DFT results

Crystal, Space group, Method, Frequency of the lowest Γ-point optical mode (negative values denote imaginary frequencies) [cm⁻¹], Electron-phonon mass enhancement parameter λ, Electronic mean free path at T = 300 K [nm]
TaRh, Pnma, DFT-PBEsol, 75.90, 0.373, 4.660